Computed values

perovskite-type BaZrO<sub>3</sub> in which tin replaces 2 of the zirconium atoms in 8 formula units (one quasi-random cell, stress-free) was studied in DFT-PBEsol (remark: not checked against measurements), where its E<sub>form</sub> from 0.75 perovskite-type BaZrO<sub>3</sub> and 0.25 perovskite-type BaSnO<sub>3</sub> equals -48.8 meV per formula unit.